[r2SCAN] tetragonal ordered Sc0.8In0.2N (space group P4/nmm, #129): mass density = 5.21 g/cm³, E_compound − E_competing phases = 41 meV atom⁻¹, E_coh = 5.97 eV atom⁻¹
[r2SCAN] tetragonal Mn4Fe5 (space group I4/mmm, #139): largest site-resolved magnetic moment = 3.53 μB, saturation magnetization = 0.30 T, absolute value of the spin polarization at E_F = 26 %, energy change from FM to the most stable non-FM ordering = -57 meV per magnetic atom
[r2SCAN] orthorhombic Zn2HfO4 (space group Pbcn, #60): calculated direct band gap = 2.98 eV
[r2SCAN+U] monoclinic YNiCoO4 (space group P21/m, #11): atomic volume = 10.9 A^3/atom
[r2SCAN] orthorhombic MgInO2 (space group Cmmm, #65): atomic volume = 14.4 A^3/atom
[r2SCAN] orthorhombic CaGePN3 (space group Cmc21, #36): mass density = 3.68 g/cm³, E_coh = 4.78 eV atom⁻¹, electronic DOS g(E_F) = 0.01 per eV per atom
[r2SCAN] CsMn2SbBr2 (space group P-4m2): atomic volume = 33.7 A^3/atom
[r2SCAN+rVV10] triclinic Ti2CN4 (space group P1, #1): net magnetization = 0.00 μB/atom
[r2SCAN+rVV10] triclinic BiMg2Se3F (space group P-1, #2): net magnetization = 0.00 μB/atom
[r2SCAN] monoclinic Hg3Cd4Te6I2 (space group Cm, #8): shear modulus μ = 9 GPa, tensile modulus = 24 GPa
[r2SCAN+rVV10] triclinic SnRu2Se4 (space group P1, #1) (remark: the magnetic order is undecided): net magnetization = 0.00 μB/atom
[the learned potential PET-MAD, at its own relaxed structure and not DFT's] hexagonal SrSnC (space group P63mc, #186): V_0 (MLIP-relaxed structure) = 21.19 A^3/atom, formation energy from a machine learning potential at its own optimized geometries = 0.156 eV atom⁻¹, ΔE_MLIP vs. competing phases (all phases MLIP-relaxed) = 692 meV atom⁻¹
[r2SCAN+U] monoclinic BaMgVF6 (space group P21/c, #14): atomic volume = 14.3 A^3/atom
[r2SCAN] monoclinic NiCr2S4 (space group C2/m, #12): mass density = 4.28 g/cm³, E_coh = 4.24 eV atom⁻¹
[r2SCAN+rVV10] monoclinic YScHfSe5 (space group C2/m, #12): E_compound − E_competing phases = 33 meV atom⁻¹, E_coh = 5.44 eV atom⁻¹
[HSE06] rhombohedral MgZnScAlSe5 (space group R3m, #160): calculated direct band gap = 0.96 eV, calculated band gap with SOC = 0.83 eV
[r2SCAN+rVV10] cubic SrHgSn (space group F-43m, #216): atomic volume = 30.5 A^3/atom
[r2SCAN+rVV10] orthorhombic FrCsPtSb2(350) surface (space group Cmcm, #63): surface energy = 0.29 J/m2
[r2SCAN+rVV10] monoclinic Co2O2(TeO3) (space group C2/c, #15): atomic volume = 11.2 A^3/atom
[r2SCAN+rVV10] trigonal GeC (space group P-3, #147): formation energy per atom = 0.06 eV atom⁻¹
[r2SCAN+rVV10] tetragonal AgCu2AsS4 (space group I-42m, #121): formation energy per atom = -0.24 eV atom⁻¹
[r2SCAN] La2Pd17 (space group R-3m), (10-10) surface: surface energy = 1.51 J/m2
[r2SCAN+U+rVV10] monoclinic Mn2WO7 (space group P21/c, #14): formation energy per atom = -1.92 eV atom⁻¹
[r2SCAN+rVV10] orthorhombic Re3HSe4(100) surface (space group Cmcm, #63) (remark: may be polar): surface energy = 0.54 J/m2
[HSE06] Cu3GaIr4Os2Ta2S16 (space group I-42m): atomic volume = 17.5 A^3/atom
[the RPA on a reaction (on r2SCAN's orbitals)] InSbSe (space group Pm): RPA reaction energy for release of solid Se = 0.82 eV per Se atom
[r2SCAN] hexagonal Zr8NbPb3C6 (space group P63/mcm, #193): mass density = 8.47 g/cm³, E_compound − E_competing phases = 10 meV atom⁻¹, E_coh = 6.73 eV atom⁻¹, electronic DOS g(E_F) = 0.29 per eV per atom
[G₀W₀@r2SCAN] RbLi(NO3)2 (space group P-421m): smallest direct energy gap from single-shot GW with r²SCAN orbitals and eigenvalues = 8.58 eV, E_g,dir − E_g (G0W0 on r2SCAN) = 0.00 eV
[diffusion Monte Carlo on cohesion (with LDA's fixed nodes)] α-quartz SiO2: DMC atomization energy per atom = 6.50 eV atom⁻¹; vs experimental value: cohesive energy = 1859 kJ/mol (α-quartz, 298 K, enthalpy of atomisation from thermochemical data)
[r2SCAN] orthorhombic VPd2Ge3 (space group Pmc21, #26), spin polarization neglected: atomic volume = 15.4 A^3/atom
[r2SCAN] ScFe3C (space group Pm-3m): shear modulus μ = 65 GPa, tensile modulus = 164 GPa
[PET-MAD, harmonic, on a structure that the potential relaxed and DFT didn't] tetragonal Y2NiBi4 (space group P-4m2, #115): wavenumber of the lowest-lying q = 0 optical phonon computed with an ML potential (negative for an unstable mode) = 33 1/cm, ML-potential frequency of the top Gamma-point phonon excluding the LO shift = 182 1/cm, lowest cell-doubling zone-boundary phonon frequency (MLIP, imaginary modes shown as negative) = 16 1/cm, largest imaginary phonon frequency from a machine-learning potential (given as negative, 0 if none) = 0 1/cm, MLIP maximum phonon frequency = 183 1/cm, first moment of the normalised phonon DOS from a machine-learned potential = 94 1/cm